DFT results

[DD-r2SCAN] corundum (aluminum oxide), Au on the Al site (Au_Al), total magnetization (μB): 1 for q = +1, 2 for q = 0 (remark: such values missed their lab check): full width at half maximum of the emission band at 0 K for electron capture at charge +1 = 0.80 eV, spectral width of the emission at T = 0 K (h⁺ capture, initial q = 0) = 0.70 eV